First-principles data

Crystal; Space group; Case; Method; Calculated band gap [eV]; experimental value
RbK3Na4S4; I4mm, tetragonal; +1.8% [100]/[001] shear strain; r²SCAN+D4; 3.06; -
SrZnAl2O5; C2; -; GW (G0W0 from r²SCAN); 5.05; -
ordered InP0.2As0.8; I-4m2, tetragonal; -1.2% (001) biaxial strain; DFT-r2SCAN; 0.27; -
Li2AlH5; P4/mmm, tetragonal; -; DFT-HSE06; 2.36; -
IrRhAl2; Fm-3m, cubic; -; DFT-r2SCAN; 0.00; -
NbO2; Pa-3, cubic; -; DFT (LDA); 0.00; NbO2 (I41/a): band gap 0.88 eV
CdBiS2I; C2/m, monoclinic; -; DFT-r2SCAN; 1.90; -
Hg3Sn2Se4Te; R3m; -; DFT-HSE06; 0.00; -